Sc2Zr3Si4 [P21/c]
functional: r2SCAN
electric field gradient (EFG) Vzz at scandium nuclei: 1.61 ×10²¹ V/m²
EFG asymmetry (Sc): 0.93
magnitude of CQ(Sc): 8.59 MHz
highest-frequency Sc NQR line: 1.67 MHz